We ran RPBE-D3//r2SCAN+rVV10 on AlEt3 adsorbed on Si(100)-(2×1), with one F on each dimer atom (coverage 0.85 per nm², reacted: split into AlC4H10F (with F from the surface, on F) and C2H5 (on Si), 1 Al-C bond opened) (remark: not checked against measurements; counts from the monomer, though the vapour can be largely dimers; other products may be lower) and found that its reactive adsorption energy from the gas (negative if exothermic) is -1.99 eV.
When CF$_{2}$ on α-cristobalite SiO$_{2}$ (101) with 4.9 NH$_{2}$ per square nanometre (coverage 0.61 per nm², reacted: CH2NF2 (with NH2 from the surface, on Si)) is calculated with ωB97M-V//r2SCAN+rVV10 (remark: not checked against measurements; the surface is metastable, as it has a lower form; other products may be lower), the reactive adsorption energy from the gas (negative if exothermic) is -1.83 eV.
When Ta(NtBu)(NEt2)3 adsorbed on hydroxylated β-Ga2O3(010), with 5.8 terminal OH and 5.8 bridging OH per nm² (coverage 0.49 per nm², reacted: TaC16H40N4 (with H from the surface, on O)) is calculated with RPBE-D3//r2SCAN+rVV10 (remark: not checked against measurements; other products may be lower), the reactive adsorption energy from the gas (negative if exothermic) is -1.84 eV.